Computed values

FeCo6Ni2, (001) film, about 10 Å thick (on the ordered crystal's own axes), with Pd for the outermost Co by HSE06 → calculated band gap Eg 0.00 eV
AlCu6Zn5(010) slab (Cmmm, #65), t_film = 18.9 Å by PBEsol → calculated band gap Eg 0.00 eV
CdSeTe2Zn2 (I-4m2, #119) by HSEsol → calculated band gap Eg 1.55 eV
BrCuO2(11-20) slab (R-3m, #166), t_film = 9.4 Å by HSE06 → calculated band gap Eg 0.00 eV